Computed values

Formula & Symmetry & System & Functional & Remark & Result \\
\hline
atomic F adsorbed on Si-terminated PtSi(011) (axes b < a < c) & - & - & detailed balance with unit sticking on r²SCAN+rVV10//rev-vdW-DF2 & the same calculation in rev-vdW-DF2 missed its lab check on binding energies & log₁₀ of the desorption rate coefficient in s⁻¹ at 200 °C -45.6; log₁₀ of the desorption rate coefficient in s⁻¹ at 300 °C -35.1; log₁₀ of the desorption rate coefficient in s⁻¹ at 400 °C -27.7 \\
Cd:Hf$_{0.5}$Zr$_{0.5}$O$_2$ in the antipolar Pbca phase, 3.12 cation% Cd, with compensating V_O on 1.56% of O sites & - & fully relaxed Zr$_{16}$Hf$_{15}$CdO$_{63}$ supercell, one special quasi-random structure & r²SCAN+rVV10 & not checked against measurements & energy relative to the polar o-phase (Pca2_1) -14.8 meV per formula unit \\
disilicon dinitride oxide (Si$_2$N$_2$O) & No. 36 & phosphorus-on-silicon substitution, charge 0, spin 1/2, about C1 symmetry, nucleus: Si with 1 O at 1.63 Å and 3 N at 1.71 to 1.72 Å, 2.98 Å from the atom with the most spin & PBEsol on HSE06 geometries & this charge is never the stable one; the isotropic part lacks core polarization & A$_{iso}$(²⁹Si) 3.97 MHz; anisotropic ²⁹Si hyperfine constant b (A∥ = a + 2b) -1.70 MHz \\
amorphous InGaZnO4 of low density (4.75 g/cm³) & - & O atom (bonded to 2 In and 1 Ga; 3.63 Å from the defect) at an O vacancy (charge +2; the missing O was bonded to 2 In and 1 Zn; nearest metals In at 2.5 Å, Zn at 2.6 Å, In at 2.7 Å, Ga at 3.3 Å and Ga at 3.6 Å) & r2SCAN & such values missed their lab check; a learned potential made the glass; the structure isn't a minimum in HSE06; includes a lasting rearrangement of the glass & ¹⁷O NMR quadrupolar coupling parameter C_Q -5.81 MHz; electric field gradient asymmetry parameter 0.51 \\
gaseous VO(OiPr)3⁺ & - & doublet, cation of: triisopropoxooxovanadium & ωB97X-D3(BJ) & - & zero point energy (ZPE) 8.151 eV \\
ZrAl & Cmcm & Zr-Al divacancy & PBEsol + transition-state theory with r²SCAN vibrations & the same calculation in r2SCAN missed its lab check on diffusion in compounds; a lower path may exist & lg D of the migrating defect in the [001] direction (c axis), D in cm² s⁻¹, 300 °C -10.5 \\
amorphous In-Ga-Zn oxide (In:Ga:Zn = 4:1:1) & - & O atom (bonded to 2 In, 1 Ga and 1 Zn; 2.61 Å from the defect) at an O vacancy holding two H (charge 0; as two H on metals; the missing O was bonded to 2 In, 1 Ga and 1 Zn; nearest metals Ga at 2.0 Å, In at 2.4 Å, Zn at 2.4 Å, In at 2.5 Å and In at 3.2 Å) & HSE06 on r²SCAN geometries & such values missed their lab check; a learned potential made the glass; the sign means little, as η is near 1 & ¹⁷O NMR quadrupolar coupling parameter C_Q -2.99 MHz \\
fully strained (unrelaxed in-plane) epitaxial Co layer on Mo(100) & - & 3 ML film & r²SCAN+rVV10 & the slab's magnetism may be an artefact & vacuum level relative to the Fermi level 4.43 eV; d$_{min}$(first layer–Mo_sub) 2.63 angstrom; Bader partial charge per atom in the first layer -0.16 e; abs(m$_s$) per atom in the topmost layer, Hirshfeld partitioning 2.27 μB; d-band centre of the outermost atomic layer, referenced to the Fermi energy -2.18 eV \\
polar orthorhombic Hf$_{0.75}$Zr$_{0.25}$O$_2$ (space group 29) with cation-site Ga at 6.25% and compensating O vacancies on 1.56% of the O sublattice & - & zero stress, single Hf$_{23}$Zr$_7$Ga$_2$O$_{63}$ SQS, single domain, axis 1 ∥ long axis, axis 3 ∥ P (fluorite reference) & HSE06 & not checked against measurements & stiffness tensor element c$_{44}$ 81 GPa; stiffness tensor element c$_{55}$ 63 GPa; stiffness tensor element c$_{66}$ 105 GPa \\
hydroxylated m-HfO$_2$($\bar{1}$11) with terminal and bridging OH coverages of 2.3 and 2.3 nm⁻² & - & C atom (in C9H17HfN2O3; bonded to 3 H and N; one of 4 alike) of the adsorbed product of the step O-Hf(C5H5)(NMe2)2* + O3 → O-Hf(NMe2)2(C5H5O3)* (earlier: HfCp(NMe2)3 binds at O-H and loses NMe2 as HNMe2), surface coverage 0.76 nm⁻² & r²SCAN+rVV10 & the product may have lower forms & r(C-H) 1.09 angstrom; r(C-N) 1.48 angstrom; height z (z = 0 at the top heavy atom of the adsorbate-free surface) 1.2 angstrom \\
gaseous AlBr3(OMe2) & - & - & PBE0-D3(BJ) & - & central-atom-to-ligand Al-Br distance 2.275 angstrom; central-atom-to-ligand Al-O distance 1.920 angstrom; intrinsic atomic orbital charge on the central Al 0.82 e; central-atom Al charge from Bader charge analysis 2.39 e \\
Al_2 on hydroxylated α-Al$_2$O$_3$(0001) (15.3 bridging OH nm⁻²) & - & minimum-energy piled-up or vertical arrangement & r²SCAN+rVV10 & - & min. d(Al–Al), intracluster 2.57 angstrom; d$_{min}$ to surface O 1.91 angstrom; q$_B$(cluster) 0.21 e; Hirshfeld net spin population N↑ − N↓ of the cluster 1.6 μB; adhesion energy from a single-point free-cluster reference at the supported geometry (positive if bound) 1.57 eV \\
7 at.% F-doped silica glass (SiOF) modeled as Si$_{36}$F$_8$O$_{68}$ & - & reaction Si-O + HCl → Si-Cl + H-O of one molecule with one Si-O bond, for one 1.62 Å Si–O bond chosen for its low-energy transition state, attacked Si coordinated by 4 O, leaving O by 2 Si, Si–O–Si angle 131° & transition-state theory on r²SCAN+rVV10 & not checked against measurements; the glass is a bond-switching model; may be several orders of magnitude too high; rough, as the saddle's unstable mode wasn't resolved; leaves out any barrier to the bond's final parting; a higher saddle may lie on the way; no tunnelling or back reaction & log10 of the first-order rate constant in s⁻¹ at 25 °C for a molecule adjacent to the bond -8.9; log₁₀ k$_{eff}$ (effective rate per bond in s⁻¹, equilibrium with 1 bar gas, 25 °C) -10.2 \\
clean (0001) surface of ruthenium & - & C atom (bonded to H and 2 C, and to Ru of the surface; one of 5 alike) of intact adsorbed benzaldehyde, surface coverage 0.99 nm⁻² & PBEsol ΔSCF on r²SCAN+rVV10 geometries & not checked against measurements & core-level C 1s binding-energy shift (relative to C bonded to H and 2 C in gaseous benzaldehyde, 1.39 and 1.39 Å from its heavy neighbours, after adding the adsorbate-free surface's work function) -1.29 eV \\
Pd2Sb & Cmc21 & r2SCAN structure, axes a < c < b & r²SCAN + Boltzmann transport with a constant relaxation time & this method missed its lab check on Hall coefficients for a constant mean free path; a component's sign depends on the scattering that is assumed & ordinary Hall coefficient for B ∥ a and ω$_{cτ}$ ≪ 1 at 295 K (R$_H$ < 0 for electrons) -13.2 ×10⁻¹⁰ m³/C; low-field ordinary Hall constant at 295 K for a field applied along the b direction (positive if hole-like) 1.99 ×10⁻¹⁰ m³/C; ordinary Hall coefficient R$_0$ in the low-field limit (T = 295 K, H ∥ c, negative for electrons) -4.12 ×10⁻¹⁰ m³/C; ordinary Hall effect (OHE) coefficient averaged over orientations at 295 K (weak field, negative for electrons) -5.10 ×10⁻¹⁰ m³/C \\
the reaction CH2CHCH2* → CH2CCH2* + H* on Si-terminated NiSi2(111) & - & - & r²SCAN+rVV10//rev-vdW-DF2 & the same calculation in rev-vdW-DF2 missed its lab check & activation barrier relative to the adsorbed reactant 1.21 eV \\